Calculated properties

- rutile MgF2 [P42/mnm], Se on F's site: DD-RSH-CAM d_min(Se–F), q = +5 1.71 Å, Δr(Se) from the lattice site, q = +5 1.71 Å, d_min(Se–F), q = +4 1.69 Å, Δr(Se) from the lattice site, q = +4 1.66 Å, d_min(Se–F), q = +3 1.75 Å, Δr(Se) from the lattice site, q = +3 1.74 Å